Compound & Space group & Method & CIELAB lightness & Colour parameter a* & CIELAB yellow-blue coordinate b* & C* (CIELAB color) \\
\hline
tetragonal YScPd$_6$ & P4/mmm & DFT (r2SCAN) & 79 & -1 & -9 & 9 \\
ZrNi4Ru & F-43m & DFT (r2SCAN) & 81 & -2 & 1 & 3 \\
rhombohedral LaAuAl$_4$Ge$_2$ & R-3m & DFT (r2SCAN) & 76 & -3 & 2 & 4 \\
Y2PtCu3 & Pmm2 & DFT (r2SCAN) & 76 & 9 & 0.00 & 9 \\
cubic ScMgNiPt & F-43m & DFT (r2SCAN) & 76 & 4 & 13 & 14 \\
monoclinic Cu$_3$Au$_4$Al$_2$ & C2/m & DFT (r2SCAN) & 84 & 2 & 10 & 11 \\
Sc2Pt9Ge & P4/mmm & DFT (r2SCAN) & 81 & -1 & -3 & 3 \\
monoclinic Ni$_8$PtP$_2$ & Cm & DFT (r2SCAN) & 80 & 1 & 5 & 5 \\
ScRhIrZn & F-43m & DFT (r2SCAN) & 78 & -3 & 10 & 11 \\
rhombohedral Ni$_3$Zn$_2$Al$_2$ & R-3m & DFT (r2SCAN) & 82 & 0.00 & 19 & 19 \\
cubic Sr$_2$YPdO$_6$ & Fm-3m & DFT (r2SCAN) & 45 & 0.00 & -11 & 11 \\
orthorhombic La$_2$Ru & Pnma & DFT (r2SCAN) & 78 & 0.00 & 0.00 & 1 \\